Simulation summary

reaction 1/2 [CoCl2]2(g) + 5 SiH3Cl(g) → CoSi2(s) + 1/2 SiCl4(g) + 5/2 SiCl2(g) + 15/2 H2(g)
functional: rev-vdW-DF2
remark: this method missed its lab check, putting depositions too far uphill
ZPE-uncorrected reaction energy (electronic energies only): -0.81 eV
reaction free energy at 200 °C with each gas at 1 bar: -3.62 eV
reaction free energy at 300 °C with each gas at 1 bar: -4.14 eV
reaction free energy at 400 °C with each gas at 1 bar: -4.66 eV

pristine monoclinic HfO2(001), C atom (in C4H10Al; bonded to 2 H, C and Al, and to Hf of the surface) of reacted AlEt3 (split into C4H10Al (on Hf and O) and C2H5 (on Hf)), adsorption density 0.95 nm⁻²
functional: r2SCAN on r2SCAN+rVV10 geometries
remark: the surface is metastable, as it has a lower form; other products may be lower
net Bader charge of the carbon atom in the ground state: -0.76 e
net Bader charge of the core-ionized carbon atom, core-hole charge included: -1.36 e
Bader electron gain ΔN of the adsorbate in response to core ionization (overestimates the transferred charge): 0.21

gaseous PdF(acac), name: (acetylacetonato)fluoropalladium
functional: r2SCAN-D4//ωB97X-D3(BJ)
remark: not checked against measurements
first vertical ionization energy: 8.48 eV
IP_ad: 8.51 eV
electron affinity (vertical): 1.57 eV
AEA: 1.98 eV
vertical detachment energy (VDE) of the anion: 2.70 eV

reaction IrCl(CO)3* → Ir(CO)3* + Cl* on Si-terminated IrSi(011) (axes b < a < c) precovered with 7.6 Cl per nm², slab cell with a surface area of 1.57 nm²
functional: RPBE//rev-vdW-DF2
remark: the barrier may be far too high, as the path may not begin at the reactant's lowest pose; the layer rearranges into a higher form than its reference, and a lower one may exist; it binds differently on the clean surface
ΔETS relative to the clean surface (gas-phase reference for both): 4.06 eV

a-In–Ga–Zn–O with cation ratio In:Ga:Zn = 1:2:1, O atom (bonded to 2 Ga and 2 Zn; 3.00 Å from the defect) at interstitial H (charge -1; as H on metal; nearest metals Zn at 1.6 Å, Zn at 1.8 Å, Zn at 2.9 Å, In at 3.3 Å and Ga at 3.5 Å)
functional: r2SCAN
remark: not checked against measurements; a learned potential made the glass; usually not the lowest form at this charge; includes a lasting rearrangement of the glass; without the cell's charged background, about 0.2 eV higher per unit of positive charge; with the core hole its sign may differ
O 1s BE shift (initial state only) vs. mean O BE of the defect-free film: 0.75 eV
initial-state O 1s core-level binding energy shift relative to the same atom in the defect-free structure: -0.10 eV

transition state of the gas-phase oxygen transfer Ir(EtCp)(CO) + N2O → IrO(EtCp)(CO) + N2, singlet pathway, elementary step 1 of 2
functional: ωB97X-D3(BJ)
imaginary-mode wavenumber (magnitude): 216 1/cm
Ir–N bond length for the shorter additional bond between the two reactants: 2.36 Å
Ir-N Mayer bond index for the shorter of the additional bonds between the reactant fragments: 0.30
Ir–N bond length for the longer additional bond between the two reactants: 3.29 Å
Mayer BO (Ir-N, longer additional reactant–reactant bond): 0.17
Hirshfeld charge of the first reactant fragment: 0.07 e

vacancy-compensated Gd-doped HfO2 (monoclinic, P21/c) with 12.5% Gd on cation sites and 3.12% vacancies on O sites, epitaxially strained to the (001) plane of the polar phase at -2% biaxial strain, in its own lowest-energy orientation, single Hf28Gd4O62 SQS
functional: HSE06 on r2SCAN+rVV10 geometries
remark: not checked against measurements
relative energy with respect to the ferroelectric Pca2_1 film: -20.6 meV per formula unit

an intermediate of the gas-phase ligand exchange RhCl(PF3)2 + SiH(CH3)3 → RhH(PF3)2 + SiCl(CH3)3, singlet, whose only reacting bonds are the old Rh-Cl and the new Rh-H
functional: PW6B95-D3(BJ)//ωB97X-D3(BJ)
remark: not checked against measurements
enthalpy minus the summed enthalpies of the isolated reactants, all at 298 K: -92.5 kJ/mol

TaN (P-62m), (10-10) surface, ε-phase structure, 18.0 Å slab, with a stepped cut in a cell of 2.91 × 10.40 Å, on one of the slab's two faces, for the N atom 0.46 Å below the outermost atom
functional: r2SCAN
remark: r2SCAN probably overstates the clean faces' magnetism; may depend on the slab's thickness
q_Bader: -1.57 e
d_min(N-Ta): 1.955 Å

reaction AlH(iPr-amd)* → AlH* + iPr-amd* on Co(0001), iPr-amd: N,N'-diisopropylacetamidinate
functional: harmonic transition-state theory on RPBE//rev-vdW-DF2
log₁₀ of the forward rate constant kf (s⁻¹) at 200 °C: 6.1
log₁₀ of the forward rate constant kf (s⁻¹) at 300 °C: 7.2
log₁₀ of the forward rate constant kf (s⁻¹) at 400 °C: 8.1

added hydrogen atom in amorphous W4N, mean across supercells, quantum tunneling not included
functional: r2SCAN + harmonic transition-state theory
remark: not checked against measurements; for H in metallic glasses such barriers are mostly above the measured ones; a learned potential made the glass; may be off by several orders of magnitude
log10 of the diffusion coefficient in m²/s at 25 °C: -23.1
log10 of the diffusion coefficient in m²/s at 100 °C: -19.7
log10 of the diffusion coefficient in m²/s at 400 °C: -13.8

the reaction Si3H8* → SiH3SiHSiH3* + H* on Ni-terminated δ-Ni2Si(100) (axes b < a < c) precovered with 2.9 PF3 per nm², 1.05 nm² cell
functional: r2SCAN+rVV10//rev-vdW-DF2
remark: not checked against measurements; the layer rearranges into a higher form than its reference, and a lower one may exist; an adsorbate has partly split; it may split as it lands
reaction energy at infinite separation of the adsorbed species: -0.54 eV

the reaction CH3CH2CH2* → CH3CH2CH* + H* on Al-terminated D023-ZrAl3(110)
functional: r2SCAN+rVV10//rev-vdW-DF2
remark: the same calculation in rev-vdW-DF2 missed its lab check
energy barrier for the surface reaction from the adsorbed initial state: 1.29 eV

α-quartz SiO2(0001) with 9.7 F per nm², etch step (*O)SiF3 + ClF3(g) → *OClF2 + SiF4(g) (ClF3 breaking the last Si-O back bond; once the site has reacted with 1 HF), 1.44 nm² cell
functional: HSE06-D3(BJ)//r2SCAN+rVV10
remark: r2SCAN+rVV10 missed its lab check on barriers; a higher saddle may lie on the way; a lower path may exist; the saddle covers only a later part of the step
activation energy from the adsorbed state: 1.92 eV
ΔETS vs. isolated reactants: 1.74 eV
effective barrier (largest energy rise from an earlier to a later state along the pathway, including desorption): 1.92 eV

reaction Ir(EtCp)* + O* → Ir(cyclo[C(CH2CH2)CHCHCHCH])* + OH* on Ir(100)
functional: optB88-vdW//rev-vdW-DF2
remark: the same calculation in rev-vdW-DF2 missed its lab check
Ea relative to separately adsorbed reactants: 1.21 eV

wurtzite GaN (P63mc), Al on Ga's site next to interstitial N, charge +2, C1 symmetry, local vibrational mode: the 3rd highest of 8
functional: r2SCAN
remark: may lie within the host's longitudinal optical band
normalized kinetic energy distribution (KED) weight in the mode for a neighboring N atom 1.85 Å away from the defect's Al: 0.28
normalized kinetic energy distribution (KED) weight in the mode for a neighboring N atom 1.86 Å away from the defect's Al: 0.24
mode kinetic energy fraction on the defect Al: 0.21
normalized kinetic energy distribution (KED) weight in the mode for a neighboring N atom 1.84 Å away from the defect's Al: 0.06
polar angle θ of the displacement relative to c (defect Al): 88 degrees